Calculated properties

RuBi2 (Pnnm) | r2SCAN+rVV10 | ρ: 12.11 g/cm3 | E$_{coh}$: 3.87 eV/atom | Fermi-level density of states: 0.071 per eV per atom
Ca$_4$NiO$_5$ (Imm2) | r2SCAN+U | ρ: 3.81 g/cm3 | decomposition energy (negative if stable): 65 meV atom⁻¹
TiTcO$_4$ (Pnc2) | r2SCAN | ρ: 5.48 g/cm3 | decomposition energy (negative if stable): 20 meV atom⁻¹ | E$_{coh}$: 6.19 eV/atom
NiAuO2(NO3) (C2) | r2SCAN+rVV10 | ρ: 5.91 g/cm3 | decomposition energy (negative if stable): 82 meV atom⁻¹ | E$_{coh}$: 3.93 eV/atom | Fermi-level density of states: 0.09 per eV per atom
CrAuAl$_2$ (P$\bar{3}$m1) | r2SCAN | ρ: 7.51 g/cm3 | decomposition energy (negative if stable): 4 meV atom⁻¹ | E$_{coh}$: 3.88 eV/atom | Fermi-level density of states: 0.23 per eV per atom
Au$_8$Bi$_2$S (P2$_1$/m), NSP calculation | r2SCAN+rVV10 | ρ: 15.14 g/cm3 | E$_{coh}$: 3.53 eV/atom | Fermi-level density of states: 0.317 per eV per atom
Fe$_{11}$CuAl$_{22}$ (P4/mmm) | r2SCAN | ρ: 4.93 g/cm3 | decomposition energy (negative if stable): 3 meV atom⁻¹ | E$_{coh}$: 4.20 eV/atom | Fermi-level density of states: 0.05 per eV per atom
NbWO$_5$ (P2/m) | r2SCAN+U | ρ: 6.21 g/cm3 | Fermi-level density of states: 0.093 per eV per atom
BaHgGe2O6 (P-1) | r2SCAN | ρ: 6.32 g/cm3 | decomposition energy (negative if stable): 44 meV atom⁻¹ | E$_{coh}$: 4.58 eV/atom
Cu$_5$ScO$_4$ (Immm) | r2SCAN | ρ: 5.89 g/cm3 | decomposition energy (negative if stable): 106 meV atom⁻¹ | E$_{coh}$: 4.73 eV/atom
LaCu$_3$O$_6$ (P31m) | r2SCAN | ρ: 5.93 g/cm3 | decomposition energy (negative if stable): 38 meV atom⁻¹ | E$_{coh}$: 4.68 eV/atom
NaAgSiF$_6$ (P321) | r2SCAN | ρ: 3.64 g/cm3 | decomposition energy (negative if stable): 24 meV atom⁻¹ | E$_{coh}$: 4.43 eV/atom
ZrNb$_2$O$_5$ (P$\bar{1}$) | r2SCAN | ρ: 5.84 g/cm3 | decomposition energy (negative if stable): 74 meV atom⁻¹ | E$_{coh}$: 7.04 eV/atom
Cu$_2$HfO$_4$ (Imma) | r2SCAN | ρ: 7.65 g/cm3 | decomposition energy (negative if stable): 208 meV atom⁻¹ | E$_{coh}$: 5.51 eV/atom | Fermi-level density of states: 0.18 per eV per atom
CuSc$_2$O$_4$ (P2$_1$/c) | r2SCAN | ρ: 4.47 g/cm3
B$_2$O$_3$ (Fdd2) | r2SCAN+rVV10 | ρ: 1.82 g/cm3 | decomposition energy (negative if stable): 52 meV atom⁻¹ | E$_{coh}$: 6.76 eV/atom [observed: B2O3 (amorphous): density 1.84 g/cm³ (commercial glass, from specific gravity); B2O3 (phase not stated): cohesive energy 3145.7 kJ/mol (298.15 K, enthalpy of atomisation at 298 K)]
ZrVGe$_2$ (Cmcm) | r2SCAN | ρ: 7.07 g/cm3 | decomposition energy (negative if stable): 77 meV atom⁻¹ | E$_{coh}$: 5.11 eV/atom | Fermi-level density of states: 0.28 per eV per atom
Mg3Ti3O8 (C2/c) | r2SCAN+U | ρ: 3.73 g/cm3 | decomposition energy (negative if stable): 0 meV atom⁻¹
Ba$_3$RhSe$_5$ (P6$_3$/mcm) | r2SCAN | ρ: 5.92 g/cm3 | decomposition energy (negative if stable): 301 meV atom⁻¹ | E$_{coh}$: 4.15 eV/atom | Fermi-level density of states: 0.64 per eV per atom
Y2Cr3Sn5 (Cmcm) | r2SCAN | ρ: 6.87 g/cm3 | decomposition energy (negative if stable): 26 meV atom⁻¹ | E$_{coh}$: 3.86 eV/atom | Fermi-level density of states: 0.37 per eV per atom
AgSbSe (P$\bar{3}$m1) | r2SCAN+rVV10 | ρ: 6.82 g/cm3 | decomposition energy (negative if stable): 62 meV atom⁻¹ | E$_{coh}$: 2.99 eV/atom | Fermi-level density of states: 0.05 per eV per atom
FeCo$_2$Rh$_2$ (P4/m) | r2SCAN | ρ: 9.99 g/cm3 | decomposition energy (negative if stable): 88 meV atom⁻¹ | E$_{coh}$: 5.02 eV/atom | Fermi-level density of states: 0.80 per eV per atom
Au2ZrTiO5 (R-3m) | r2SCAN+U | ρ: 7.38 g/cm3 | decomposition energy (negative if stable): 176 meV atom⁻¹
Te$_2$SO$_3$ (P2$_1$) | r2SCAN+rVV10 | ρ: 4.81 g/cm3 | decomposition energy (negative if stable): 43 meV atom⁻¹ | E$_{coh}$: 3.63 eV/atom